First-principles data

| compound | case | method | remark | result |
|---|---|---|---|---|
| bilayer of ZrSSe (Se-Zr-S from the bottom) on ZrSSe (S-Zr-Se from the bottom) in AbC AbC stacking | sites lettered from the bottom, anions in capitals | HSE06 on r2SCAN+rVV10 geometries | not checked against measurements | theoretical VBM–CBM gap 1.41 eV |
| AA-stacked bilayer 1T-GeI<sub>2</sub> | sites lettered from the bottom, anions in capitals | optB86b-vdW | not checked against measurements | theoretical VBM–CBM gap 2.05 eV |
| wurtzite AlN with Ca on 16.7% of the cation sites and Hf on 16.7% of the cation sites | (0001) film at +2% biaxial strain, one quasi-random Al32Ca8Hf8N48 cell, lowest unconstrained path found for polarization reversal in 48 formula units | HSE06 on r2SCAN+rVV10 geometries | - | theoretical VBM–CBM gap (at the transition state) 3.25 eV |
| Pca2₁ HfO<sub>2</sub> with Ca on 3.12% and W on 3.12% of the cation sites | stress-free, one quasi-random Hf30CaWO64 cell, uniform polarization reversal through the tetragonal structure | HSE06 on r2SCAN+rVV10 geometries | - | theoretical VBM–CBM gap (at the transition state) 4.24 eV |
| w-ZnO:Cd with Cd at 25% of cation sites | (0001) film at 0% biaxial strain, one quasi-random Zn36Cd12O48 cell, lowest unconstrained path found for polarization reversal in 48 formula units | HSE06 on r2SCAN+rVV10 geometries | - | theoretical VBM–CBM gap (at the transition state) 2.02 eV |
| zinc-blende-type GaN alloyed with Be and Si at cation fractions of 8.33% and 8.33%, respectively | stress-free, one quasi-random Ga40Be4Si4N48 cell | HSE06 on r2SCAN+rVV10 geometries | this method missed its lab check | theoretical VBM–CBM gap (counting any defect levels) 3.37 eV |
| zinc-blende-type AlN alloyed with Li and Ta at cation fractions of 4.17% and 4.17%, respectively | stress-free, one quasi-random Al44Li2Ta2N48 cell | HSE06 on r2SCAN+rVV10 geometries | this method missed its lab check | theoretical VBM–CBM gap (counting any defect levels) 1.88 eV |
| rutile-type TiO<sub>2</sub>–GeO<sub>2</sub> superlattice with (101) interfaces | 3 and 1 cation planes in turn, stress-free, space group P21/c | r2SCAN+rVV10 | not checked against measurements | theoretical VBM–CBM gap 2.32 eV |
| ZrO<sub>2</sub> + 6.25 at.% Ba + 12.5 at.% Ta (cation basis), orthorhombic Pbca, antipolar | stress-free, one quasi-random Zr26Ta4Ba2O64 cell | r2SCAN | not checked against measurements | theoretical VBM–CBM gap (counting any defect levels) 3.35 eV |
| La,Gd-codoped polar orthorhombic (Pca2_1) Hf<sub>0.5</sub>Zr<sub>0.5</sub>O<sub>2</sub> with La on 3.12% and Gd on 3.12% of the cation sites and compensating vacancies on 1.56% of the O sites | stress-free, one quasi-random Hf15Zr15LaGdO63 cell, uniform polarization reversal with the polar and spacer layers swapping roles | HSE06 on r2SCAN+rVV10 geometries | 4f levels left out | theoretical VBM–CBM gap (at the transition state) 5.23 eV |
| As-doped wurtzite AlN (8.33% anion substitution) | stress-free, Al48N44As4 cell | HSE06 on r2SCAN+rVV10 geometries | this method missed its lab check | theoretical VBM–CBM gap (counting any defect levels) 4.24 eV |
| SrTiO<sub>3</sub>/SrZrO<sub>3</sub> superlattice (perovskite structure, (001) orientation) | 3 and 1 cation planes in turn, stress-free, space group Pc | DD-PBE0 on r2SCAN+rVV10 geometries | not checked against measurements; its symmetry isn't settled | theoretical VBM–CBM gap 3.86 eV |
| wz-ZnO with Ge and compensating vacancies on 4.17% and 4.17% of the cation lattice sites, respectively | stress-free, one quasi-random Zn44Ge2O48 cell, uniform polarization reversal through the layered hexagonal structure | HSE06 on r2SCAN+rVV10 geometries | - | theoretical VBM–CBM gap (at the transition state) 2.57 eV |
| parallel bilayer of H-WTe2 on SnS2 in AbC AbA stacking | sites lettered from the bottom, anions in capitals, strained to a common lattice | HSE06 on r2SCAN+rVV10 geometries | not checked against measurements | theoretical VBM–CBM gap 0.29 eV |
| BaTiO<sub>3</sub> (perovskite, 8 f.u. cell, 2 Sr in place of Ba, 2 Zr in place of Ti) | one quasi-random cell, stress-free, space group Cm | HSE06 on r2SCAN+rVV10 geometries | not checked against measurements | theoretical VBM–CBM gap 3.96 eV |
| polar orthorhombic (Pca21) ZrO2 with Zn on 3.12% of the cation sites and compensating vacancies on 1.56% of the O sites | clamped to the polar phase's (001) plane at -2% biaxial strain, in its own lowest orientation, one quasi-random Zr31ZnO63 cell | HSE06 on r2SCAN+rVV10 geometries | not checked against measurements | theoretical VBM–CBM gap (counting any defect levels) 5.07 eV |
| AlN in the NaCl (B1) structure containing 8.33% beryllium and 8.33% silicon on the metal sites | stress-free, one quasi-random Al40Be4Si4N48 cell | HSE06 on r2SCAN+rVV10 geometries | this method missed its lab check | theoretical VBM–CBM gap (counting any defect levels) 5.24 eV |
| Mg-W co-doped h-BN-like AlN (37.5% Mg, 12.5% W of cation sites), constrained to be planar | stress-free, one quasi-random Al24Mg18W6N48 cell | PBEsol | the same calculation in HSE06 missed its lab check; a structure wasn't relaxed in its final electronic state; a structure has almost no gap, so the k-mesh may be too coarse | theoretical VBM–CBM gap (counting any defect levels) 0.00 eV |
| cubic (B1) AlN with 6.25% Mg on the cation sublattice and 2.08% compensating vacancies on the N sublattice | stress-free, one quasi-random Al45Mg3N47 cell | HSE06 on r2SCAN+rVV10 geometries | this method missed its lab check | theoretical VBM–CBM gap (counting any defect levels) 1.96 eV |
| a bilayer of α-In2Se3-type In2Te3 (fourfold side down) in AbBcA BcCaB stacking | sites lettered from the bottom, anions in capitals | LDA | not checked against measurements; rough, as the gap is nearly or fully closed; a layer's own planes slip at some shifts, so it may keep its form only by symmetry | theoretical VBM–CBM gap 0.06 eV |
| SrTiO<sub>3</sub> perovskite with 2 Er on Ti sites and 1 oxygen vacancy per 8 f.u. | lowest arrangement found, stress-free, space group P1 | PBEsol | not checked against measurements; 4f levels left out | theoretical VBM–CBM gap 2.94 eV |
| Pca2₁ Hf<sub>0.5</sub>Zr<sub>0.5</sub>O<sub>2</sub> with Ba on 6.25% and W on 6.25% of the cation sites | stress-free, one quasi-random Hf14Zr14Ba2W2O64 cell, lowest unconstrained path found for polarization reversal in 32 formula units | HSE06 on r2SCAN+rVV10 geometries | - | theoretical VBM–CBM gap (at the transition state) 4.05 eV |
| CaTiO<sub>3</sub>/CaZrO<sub>3</sub> superlattice (perovskite structure, (111) orientation) | 2 and 2 cation planes in turn, stress-free, space group Pc | HSE06 on r2SCAN+rVV10 geometries | not checked against measurements | theoretical VBM–CBM gap 4.44 eV |
| Mg-Zr co-doped h-BN-like GaN (8.33% Mg, 8.33% Zr of cation sites), constrained to be planar | clamped to the wurtzite phase's (0001) plane at -2% biaxial strain, one quasi-random Ga40Mg4Zr4N48 cell | r2SCAN | the same calculation in HSE06 missed its lab check | theoretical VBM–CBM gap (counting any defect levels) 2.18 eV |
| Pca2₁ ZrO<sub>2</sub> with Zn on 3.12% and W on 3.12% of the cation sites | stress-free, one quasi-random Zr30ZnWO64 cell, uniform polarization reversal with the polar and spacer layers swapping roles | HSE06 on r2SCAN+rVV10 geometries | the band's highest image may be no saddle; another path to the same state is lower | theoretical VBM–CBM gap (at the transition state) 4.41 eV |
| Mg-Si co-doped wurtzite AlN with 16.7% Mg and 16.7% Si on the cation sites | (0001) film at 0% biaxial strain, one quasi-random Al32Mg8Si8N48 cell, uniform polarization reversal through the layered hexagonal structure | HSE06 on r2SCAN+rVV10 geometries | - | theoretical VBM–CBM gap (at the transition state) 4.31 eV |
| Ca-doped wurtzite GaN with 18.8% cation substitution and compensating N vacancies on 6.25% of N sites | stress-free, one quasi-random Ga39Ca9N45 cell | HSE06 | this method missed its lab check | theoretical VBM–CBM gap (counting any defect levels) 1.47 eV |
| AlN with 8.33% cation-site Y doping in the layered-hexagonal (h-BN-type) phase, layers held planar | clamped to the wurtzite phase's (0001) plane at 0% biaxial strain, one quasi-random Al44Y4N48 cell | HSE06 on r2SCAN+rVV10 geometries | this method missed its lab check | theoretical VBM–CBM gap (counting any defect levels) 3.82 eV |
| polar orthorhombic (Pca21) ZrO2 with La on 6.25% of the cation sites and Ta on 6.25% of the cation sites | clamped to the polar phase's (001) plane at -2% biaxial strain, in its own lowest orientation, one quasi-random Zr28La2Ta2O64 cell | HSE06 on r2SCAN+rVV10 geometries | not checked against measurements | theoretical VBM–CBM gap (counting any defect levels) 5.20 eV |
| polar orthorhombic ZrO<sub>2</sub> (space group 29) with a cation-site Ce fraction of 12.5% | clamped to the polar phase's (001) plane at 0% biaxial strain, in its own lowest orientation, one quasi-random Zr28Ce4O64 cell | HSE06 on r2SCAN+rVV10 geometries | not checked against measurements | theoretical VBM–CBM gap (counting any defect levels) 3.87 eV |
| SnSe<sub>2</sub>/In<sub>2</sub>Te<sub>3</sub> heterobilayer with polar α-In<sub>2</sub>Se<sub>3</sub>-type In<sub>2</sub>Te<sub>3</sub> | 2×2 on √3×√3 cells, rotated by 30°, the polar layer strained to fit, the polar layer's dipole towards SnSe2, which lies on its fourfold side | HSE06 on r2SCAN+rVV10 geometries | not checked against measurements; rough, as the gap is nearly or fully closed | theoretical VBM–CBM gap 0.05 eV |
| HfO<sub>2</sub> + 6.25 at.% Si + 6.25 at.% Sn (cation basis), orthorhombic Pbca, antipolar | stress-free, one quasi-random Hf28Si2Sn2O64 cell | HSE06 on r2SCAN+rVV10 geometries | not checked against measurements | theoretical VBM–CBM gap (counting any defect levels) 5.40 eV |